formula	symmetry	case	method	remark	ΔE_sub [eV]
Nb3S4	P6_3/m, No. 176	B dopant on a S site (BS) (6-fold site), 1 in 16	r²SCAN+D3(BJ)+SOC	-	2.61
Sc2LaO4	I4_1/amd, No. 141	In dopant on a Sc site (InSc), 1 in 8	r²SCAN	-	1.85
Hf3ZrSe7Te	P3m1	Cl substituting for Se (site 5 of 7), 1 in 21	revTPSS	doubtful: it includes the strain energy of another functional's geometry	-0.28
rhombohedral Al4C3	-	S dopant on a C site (SC) (6-fold site), 1 in 21	rev-vdW-DF2	doubtful: it includes the strain energy of another functional's geometry	1.19